Simulation summary

PBEsol gives a free-standing [100] nanowire (d = 0.59 nm) of Co in Fm-3m (9 atoms per repeat) (remark: a lower magnetic state may have been missed) a N(EF) of 1.34 states/(eV atom).
LDA on PBEsol geometries gives a random distribution of O on the N sublattice of TaN in Fm-3m (12.0 per 100 lattice sites, or 24% of the N sites) (remark: the perfect host distorts too; the lattice partly rebuilt itself on relaxing; a cell changed shape, which a film might not allow) a N(EF) of 0.28 states/(eV atom).
r2SCAN on PBEsol geometries predicts that randomly placed Ni atoms on Si sites in Ni2Si in Pnma (6.2 per 100 lattice sites, or 19% of the Si sites) has a N(EF) of 0.59 states/(eV atom).
r²SCAN gives a free-standing [111] nanowire (d = 0.43 nm) of Rh in Fm-3m (7 atoms per repeat) (remark: magnetic here, unlike the bulk, perhaps spuriously; functionals differ widely on its moments) a N(EF) of 1.19 states/(eV atom).
PBEsol predicts that a substrate-free layer, 1.8 nm thick, parallel to the (110) plane of Pt in Fm-3m (13 atomic layers) has a N(EF) of 2.09 states/(eV atom).
r²SCAN gives a free-standing 0.64 nm thick (110) film of IrAl in Pm-3m (3 atomic layers, with 7.9 O atoms/nm² adsorbed in an ordered layer on the top face) a Fermi-level DOS normalized per conductor atom of 0.421 states/(eV atom).
r2SCAN on PBEsol geometries predicts that randomly placed Mo vacancies in MoSi2 in I4/mmm (5.8 per 100 lattice sites, or 17% of the Mo sites) has a N(EF) of 0.097 states/(eV atom).
LDA on PBEsol geometries gives randomly distributed Al vacancies in CuAl in C2/m (12.0 per 100 lattice sites, or 24% of the Al sites) (remark: the lattice partly rebuilt itself on relaxing; a cell changed shape, which a film might not allow; not fully relaxed) a N(EF) of 0.27 states/(eV atom).
PBEsol + non-self-consistent spin-orbit coupling on rescaled r2SCAN geometries predicts that a substrate-free layer, 0.47 nm thick, parallel to the (111) plane of Ag in Fm-3m (2 atomic layers) has a N(EF) of 0.291 states/(eV atom).
PBEsol on rescaled r2SCAN geometries gives a free-standing 0.67 nm thick (111) film of Ta in Im-3m (7 atomic layers) (remark: functionals differ widely on its moments) a N(EF) of 1.10 states/(eV atom).
r²SCAN gives a free-standing [110] nanowire (d = 0.8 nm) of W in Im-3m (14 atoms per repeat) (remark: magnetic here, unlike the bulk, perhaps spuriously; functionals differ widely on its moments; another spin state competes) a N(EF) of 0.828 states/(eV atom).
RPBE on rescaled r2SCAN geometries predicts that a free-standing 0.75 nm thick (111) film of Mo3Al in Pm-3n (11 atomic layers, both faces Al-terminated) has a N(EF) of 0.826 states/(eV atom).
RPBE on rescaled r2SCAN geometries gives a substrate-free layer, 1.19 nm thick, parallel to the (101) plane of WSi2 in I4/mmm (12 atomic layers, both faces Si-terminated and cut 0.99 Å above the next W layer) a N(EF) of 0.466 states/(eV atom).
r²SCAN predicts that a free-standing 0.63 nm thick (100) film of Mo in Im-3m (4 atomic layers, with 10.1 H atoms/nm² adsorbed in an ordered layer on the top face) has a Fermi-level DOS normalized per conductor atom of 0.937 states/(eV atom).
r²SCAN gives a substrate-free layer, 0.68 nm thick, parallel to the (110) plane of Ir in Fm-3m (5 atomic layers, with 9.5 O atoms/nm² adsorbed in an ordered layer on the top face) a Fermi-level DOS normalized per conductor atom of 0.984 states/(eV atom).
r2SCAN on PBEsol geometries gives a random distribution of Mo on the Si sublattice of Mo3Si in Pm-3n (3.1 per 100 lattice sites, or 12% of the Si sites) a N(EF) of 0.50 states/(eV atom).
PBEsol gives anti-site disordering in Al3V in I4/mmm (D022 structure, long-range order parameter 0.00, where 1 is ordered and 0 random) (remark: run without spin, though such a defect may be magnetic; a cell changed shape, which a film might not allow) a N(EF) of 0.61 states/(eV atom) and an excess energy per atom over the defect-free crystal of 0.190 eV per atom.
RPBE on rescaled r2SCAN geometries gives a substrate-free layer, 0.95 nm thick, parallel to the (111) plane of Au in Fm-3m (4 atomic layers) a N(EF) of 0.314 states/(eV atom).
r2SCAN on PBEsol geometries predicts that randomly distributed Al vacancies in Al5Mo in R-3c (6.2 per 100 lattice sites, or 8% of the Al sites) (remark: many defects may have changed form on relaxing) has a N(EF) of 0.32 states/(eV atom).
PBEsol on rescaled r2SCAN geometries gives a free-standing 0.8 nm diameter [010] nanowire of NiSi in Pnma (14 atoms per repeat, as Ni7Si7) (remark: partly reconstructed from the ideal cut; functionals differ widely on its moments; its moments gain little, and may vanish with more k-points) a N(EF) of 0.679 states/(eV atom).
PBEsol on rescaled r2SCAN geometries gives a substrate-free layer, 0.66 nm thick, parallel to the (111) plane of ZrN in Fm-3m (5 atomic layers, both faces Zr-terminated) a N(EF) of 0.787 states/(eV atom).
LDA on PBEsol geometries predicts that N atoms dispersed at random in the lattice interstices of TiSi2 in Fddd (2.9 per 100 lattice sites) has a N(EF) of 0.35 states/(eV atom).
r2SCAN on PBEsol geometries predicts that a random distribution of O on the C sublattice of TiC in Fm-3m (12.0 per 100 lattice sites, or 24% of the C sites) has a N(EF) of 0.31 states/(eV atom).
r²SCAN gives a free-standing 1.24 nm thick (111) film of Cu in Fm-3m (6 atomic layers, with 9 N atoms/nm² adsorbed in an ordered layer on the top face) (remark: the adsorbed layer is unstable against desorbing as molecules) a Fermi-level DOS normalized per conductor atom of 0.354 states/(eV atom).